crystalline HfTiN2/HfSiO4 interface | r²SCAN (remark: a learned potential made the glass) | Φ_m,vac (separated metal slab): 2.429 eV | W_sep (unrelaxed): 1.499 J/m²
4H SiC(10-10)/Ca2Sn(100) [Pnma] heterojunction | r²SCAN+rVV10 with HSE06 band edges | ΔE_v (film relative to the substrate): -1.83 eV | ΔE_c (film relative to the substrate): 0.94 eV
SiO2/Si(001) interface with Al substituted for Si, modeled with a dimer, 1.69×10¹⁴ atoms/cm² | r²SCAN (remark: energies inside the insulator are largely the cost of charging the slab; an idealized interface; this method failed its lab check) | site energy w.r.t. the main interface site (substitutional, bulk-like Si): 1.04 eV | substitutional dopant energy in the sixth silicon atomic layer from the interface, referenced to the primary interface site: 1.02 eV | dopant energy on the Si lattice site in the third Si atomic layer from the interface, relative to the primary interface site: 0.94 eV | energy difference ΔE for Si-site substitution in the first Si atomic layer, measured from the main interface site: 0.00 eV | dopant energy on the Si sublattice deep inside SiO2, relative to the primary interface site: 1.90 eV
Pt3Ge2(001) [Pnma]/ScTaO4(11-1) [P2/c] Schottky contact | r²SCAN+rVV10 with HSE06 band edges (remark: this method failed a lab check: a barrier's change between two metals on one substrate) | φ_Bn: 1.78 eV | φ_Bp: 4.02 eV